Calculated properties

- two-atom system of uncharged Ne and K in free space, lowest state found, referenced to the free atoms: scalar-relativistic Hartree-Fock (remark: not checked against measurements) interaction energy (1.5 Å apart) 9.017 eV, interaction energy (1.6 Å apart) 6.114 eV, interaction energy (1.8 Å apart) 2.780 eV, interaction energy (2 Å apart) 1.280 eV, interaction energy (2.2 Å apart) 0.620 eV, interaction energy (2.4 Å apart) 0.332 eV